First-principles data

| Compound | System | Method | Remark | Segregation energy at the most stable site, relative to the most stable site in bulk Cu (negative = bound) [eV] |
|---|---|---|---|---|
| scandium at a coherent Σ3 (111)[1-10] twin boundary in face-centered cubic copper | solute coverage 1.51 atoms/nm² | r2SCAN | this method missed its lab check; the solute's site lies off the boundary plane | 0.05 |